- BaCuZrO4 (I4mm): MACE-MPA-0 (machine-learned potential) average volume per atom 14 Å3/atom
- In2GaP3 (I-4m2): DFT (PBE) average volume per atom 25 Å3/atom
- Nb2Mo2CN3 (P2/m), [010] axis strained uniaxially by +1%: DFT (PBEsol) average volume per atom 10 Å3/atom
- Sn5SiGe6 (P31m), under biaxial strain of -1% in the (0001) plane: PW91 average volume per atom 28 Å3/atom